Simulation summary

r2SCAN predicts that orthorhombic V2BaO6 (C222) (remark: has imaginary modes) has a most negative phonon frequency of -26 cm⁻¹, a maximum phonon wavenumber of 1031 cm⁻¹ and a maximum longitudinal phonon frequency at the Gamma point of 1031 cm⁻¹.